Calculated properties

the (001) GaInCu2Te4 surface in #121 (outermost layer a half-occupied layer of Cu, subsurface 2 Te, from the bulk band edges) was studied in r2SCAN+rVV10, where its ionisation energy equals 4.57 eV.

Within DFT (r2SCAN), the (110) surface of MgAl4O7 in C2/c (ending in O over Al, from the bulk band edges) is found to have an ionisation energy of 7.18 eV.